Within r2SCAN, a Ga atom (neighbours O at 1.81, 1.83 and 1.83 Å; H at 1.64 Å; nearest metal Zn at 2.68 Å; 1.64 Å from the defect) at an O vacancy holding one H (charge +1; as H on metal; the missing O was bonded to 2 Ga and 1 Zn; nearest metals Ga at 1.8 Å, Ga at 1.9 Å, Zn at 2.6 Å, Zn at 3.0 Å and Zn at 3.2 Å) in a-InGaZnO₄ at a low density of 5.24 g/cm³ (remark: such values missed their lab check; a learned potential made the glass; the sign means little, as η is near 1) is found to have a ⁷¹Ga quadrupolar coupling constant C_Q of -4.9 MHz and an asymmetry parameter of the nuclear quadrupole interaction of 0.96.